Calculated properties

According to HSE06+D3(BJ), monoclinic C₂H₅N₃O₃ (Cc) (remark: doubtful) has an orientationally averaged effective hole mass (harmonic average) of 3.392 m_e.

At the AK13 level, monoclinic AsOF (P2₁) (ε_biax = -1% in the (010) plane) shows an orientationally averaged effective hole mass (harmonic average) of 2.025 m_e.

According to DFT (PBEsol), orthorhombic YLuO₃ (Pnma) has an orientationally averaged effective hole mass (harmonic average) of 0.960 m_e.

At the TM level, hexagonal silicon dioxide (SiO₂) (P6₃22) (remark: doubtful) shows an orientationally averaged effective hole mass (harmonic average) of 1.650 m_e.

According to DFT (PBEsol), monoclinic LaAlTeSe (Pm) ([010] axis strained uniaxially by -0.75%) (remark: doubtful: the gap is so narrow that the bands may be inverted) has an orientationally averaged effective hole mass (harmonic average) of 0.172 m_e.

At the DFT (PBEsol) level, monoclinic LiSeAsS (Cm) shows an orientationally averaged effective hole mass (harmonic average) of 0.220 m_e and a median optical transition energy E_med of 1.108 eV.

At the DFT (PBEsol) level, monoclinic Hg₃HfSe₂Br₆ (P2₁/c) ([100], [010] shear strain component = +2.25%) shows an orientationally averaged effective hole mass (harmonic average) of 1.188 m_e, a strain energy of 0.502 meV/atom and a shearing stress (τ) of 0.279 GPa.

At the r2SCAN+D3(BJ) level, triclinic C₁₀H₈N₂S (P1̄) (at p = 1.5 GPa) (remark: doubtful) shows an orientationally averaged effective hole mass (harmonic average) of 2.927 m_e.

According to DFT (PBEsol), monoclinic Ag₂HfSe₃ (C2/m) (at p = 2 GPa) has an orientationally averaged effective hole mass (harmonic average) of 0.619 m_e.

In experiments on unstrained ZnSe (phase not stated), the hole mass is 0.6 m_e (300 K, zincblende and wurtzite not distinguished). At the r2SCAN meta-GGA level, 2H-zinc(II) selenide (under uniaxial strain of +3% in the [112̄0] direction, other dimensions fixed) shows an orientationally averaged effective hole mass (harmonic average) of 0.350 m_e, a strain energy of 6.487 meV/atom and a uniaxial stress σ (positive in tension) of 2.971 GPa.

According to rVV10, triclinic C₂₆H₈Br₂F₁₄N₂O₄ (P1̄) (at p = 1 GPa) (remark: doubtful) has an orientationally averaged effective hole mass (harmonic average) of 4.709 m_e.

According to r2SCAN meta-GGA, orthorhombic Ga₅P₂AsSb₂ (Imm2) has an orientationally averaged effective hole mass (harmonic average) of 0.117 m_e, a GH of 44.74 GPa, a Young's modulus (Voigt–Reuss–Hill average) of 110.2 GPa, a ν_VRH of 0.231 and a HV (empirical estimate) of 6.756 GPa.

According to DFT (PBEsol), Ti4IrRh3As4 (P-43m) has an orientationally averaged effective hole mass (harmonic average) of 0.562 m_e, a GH of 61.83 GPa, a Young's modulus (Voigt–Reuss–Hill average) of 166.1 GPa, a C11 of 234.9 GPa and a C12 of 147.2 GPa.

As measured, SiC (P63mc) has a hole mass of 1 m_e (6H, p-type, Hall measurements). According to DFT (PBEsol), moissanite-6H (carborundum) (remark: doubtful: the result may have an error that comes from the set-up or the analysis) has an orientationally averaged effective hole mass (harmonic average) of 0.623 m_e.

According to r2SCAN meta-GGA, orthorhombic RbKS (Pnma) has an orientationally averaged effective hole mass (harmonic average) of 1.793 m_e, a GH of 10.05 GPa, a Young's modulus (Voigt–Reuss–Hill average) of 25.89 GPa, a ν_VRH of 0.289 and a polycrystalline longitudinal sound velocity of 3.562 km/s.

According to r2SCAN+rVV10, cubic KAsN₂ (Fd3̄m) (remark: doubtful) has an orientationally averaged effective hole mass (harmonic average) of 1.019 m_e.